DFT results

GAM gives Zr2Hf2P3O in Cmmm (remark: doubtful: it includes the strain energy of another functional's geometry) an enthalpy of mixing ΔH_mix from the Cmmm end members Zr4P3O and Hf4P3O of -6.426 meV per atom.
MACE-MPA-0 (machine-learned potential) predicts that ZrHf3P3O in Imma (remark: doubtful: the cell and its end members may not have kept one structure) has an enthalpy of mixing ΔH_mix from the Cmmm end members Zr4P3O and Hf4P3O of -7.946 meV per atom.